crystal; space group; theory; result
Fe6BGe2; P-62m; r2SCAN+rVV10; "D(E) averaged from about 0.4 eV below to about 0.4 eV above EF 0.451 states/eV per atom; spin polarization P close to the Fermi level -62.26 %; largest on-site spin moment 2.553 Bohr magnetons"
CaPd2Ga3; P6/mmm; HISS; D(E) averaged from about 0.4 eV below to about 0.4 eV above EF 0.332 states/eV per atom